MACE-MPA-0 (machine-learned potential) predicts that WSeTe (P-3m1) (P-3m1 order with 14% unlike pairs) (remark: doubtful: it includes the strain energy of another functional's geometry) has a relative energy vs. the P-6m2 ordering with 0% heteroatomic pairs of -8.865 meV per atom. GGA-PBEsol gives TiSSe (P-6m2) (ordering with P-6m2 symmetry, 50% of pairs unlike) (remark: doubtful: it includes the strain energy of another functional's geometry) a relative energy vs. the P-6m2 ordering with 0% heteroatomic pairs of -7.759 meV per atom.